Computed values

We ran HSE06 at r2SCAN's lattice on the P<sub>In</sub>-Sn<sub>In</sub> associate in zincblende InP (charge state +1, Cs symmetry) and found that its average P–P bond length over 3 bonds to the defect P in a 64-site supercell with one k-point is 2.257 angstrom.